Task: estimate the HSE06+D3 result for an atomically thin sheet of AgCrFO3 [C2/m] (1 layer).
Answer: ionisation energy 8.29 eV

Task: estimate the DFT-HSE06 result for a (010)-oriented As2Ca surface [Pnma] (9.4 Å film).
Answer: ionisation energy 4.21 eV

Q: What does r2SCAN+D3(BJ) give for an atomically thin sheet of PtS3SeSn [Cm] (3 layers) (remark: doubtful)?
A: The ionisation energy is 6.50 eV.

Q: What does DFT (LDA) give for an atomically thin sheet of Hf3S4Se6Zr2 [Cm] (2 layers)?
A: The ionisation energy is 5.93 eV.

Task: estimate the rVV10 result for an atomically thin sheet of BrCl2Tl [Cm] (2 layers) (remark: doubtful).
Answer: ionisation energy 7.21 eV

Task: estimate the DFT-PBEsol result for a (11-20)-oriented MgN2Ti surface [R-3m] (7.5 Å film).
Answer: ionisation energy 4.17 eV

Task: estimate the DFT-HSE06 result for a (11-20)-oriented AlHPRb surface [P63mc] (9.9 Å film).
Answer: ionisation energy 3.85 eV

Task: estimate the WC result for a (10-10)-oriented Br6Cs2MnSr surface [P-3m1] (20.0 Å film).
Answer: ionisation energy 4.88 eV

Q: What does DFT-HSE06 give for a (100)-oriented Br5InTl4 surface [I4/m] (20.7 Å film)?
A: The ionisation energy is 5.60 eV.

Q: What does r2SCAN+SOC give for the (11-20) surface of MgYAlGe2 [P3m1] (8.5 Å film)?
A: The ionisation energy is 3.87 eV.

Q: What does DFT (LDA) give for a (10-10)-oriented AgBiCa surface [P63mc] (4.2 Å film)?
A: The ionisation energy is 4.41 eV.

Task: estimate the r2SCAN+SOC result for a (110)-oriented Al2MgPdPt2Zr3 surface [Amm2] (3.5 Å film).
Answer: ionisation energy 3.75 eV

Q: What does DFT-HSE06 give for a (100)-oriented AsBiCa2Cd surface [Cmc21] (6.7 Å film)?
A: The ionisation energy is 4.18 eV.

Q: What does r2SCAN+SOC give for a (11-20)-oriented BeCs4P2 surface [R-3m] (14.9 Å film)?
A: The ionisation energy is 2.21 eV.

Task: estimate the DFT-r2SCAN result for the (11-20) surface of RbMnVBr6 [P312] (6.7 Å film).
Answer: ionisation energy 6.45 eV

Q: What does DFT-HSE06 give for a (100)-oriented K2NiF4-type Ba2O4Zr surface (6.3 Å film)?
A: The ionisation energy is 4.38 eV.